DFT results

AlB4N3P2 (space group R3m), -3% biaxial strain in the (0001) plane by DFT-PBEsol → ΔE vs. the undeformed cell 26.95 meV atom⁻¹, ⟨σ_∥⟩ (tension positive) -16.68 GPa
orthorhombic Al₂NP (space group Pmn2₁, #31), (001) biaxial strain, ε = +1% by PET-MAD-S 1.6 (machine-learned potential) → ΔE vs. the undeformed cell 2.621 meV atom⁻¹, ⟨σ_∥⟩ (tension positive) 2.828 GPa
rhombohedral MgCdSSe (space group R3m, #160), -2.25% equibiaxial strain in (0001), other strain components zero by PBEsol+D3 → ΔE vs. the undeformed cell 11.57 meV atom⁻¹, ⟨σ_∥⟩ (tension positive) -3.318 GPa
double perovskite Ba₂ZnWO₆, (110) biaxial strain, ε = +3.6% by BEEF-vdW → ΔE vs. the undeformed cell 23.13 meV atom⁻¹, ⟨σ_∥⟩ (tension positive) 7.166 GPa
InGaAl2N4 (space group P-42m), +2% biaxial strain in the (001) plane by DFT (r2SCAN) → ΔE vs. the undeformed cell 6.597 meV atom⁻¹, ⟨σ_∥⟩ (tension positive) 4.515 GPa
trigonal GeBi₄Te₇ (space group P-3m1, #164), [11-20] axis strained uniaxially by -0.8% by r²SCAN+rVV10 → ΔE vs. the undeformed cell 0.377 meV atom⁻¹, uniaxial stress (tension positive) -0.451 GPa
cubic CdS (space group F-43m, #216), (110) biaxial strain, ε = -0.5% by r²SCAN-L → ΔE vs. the undeformed cell 0.404 meV atom⁻¹, ⟨σ_∥⟩ (tension positive) -0.412 GPa
rock salt PbSe, [111] axis strained uniaxially by -2.4% by PET-OMAD-S (machine-learned potential) → ΔE vs. the undeformed cell 1.395 meV atom⁻¹, uniaxial stress (tension positive) -0.637 GPa
rhombohedral SrLaAsS (space group R3m, #160), [11-20]–[0001] shear strain: +3.6% by MACE-MPA-0 (machine-learned potential) → ΔE vs. the undeformed cell 4.811 meV atom⁻¹, shear stress 1.475 GPa
In2Si2O7 (space group C2/m), +2% uniaxial strain along [001], other dimensions held by PET-MAD-S 1.6 (machine-learned potential) → ΔE vs. the undeformed cell 3.404 meV atom⁻¹, uniaxial stress (tension positive) 4.513 GPa
half-Heusler TiPtGe (space group F-43m, #216), under uniaxial strain of +2% in the [001] direction, other dimensions fixed by WC → ΔE vs. the undeformed cell 4.524 meV atom⁻¹, uniaxial stress (tension positive) 4.030 GPa
rhombohedral Bi₂Sb₂S₃Te₃ (space group R-3m, #166), [1-100]–[0001] shear strain: +4.5% by r²SCAN+D3(BJ) → ΔE vs. the undeformed cell 3.858 meV atom⁻¹, shear stress 0.973 GPa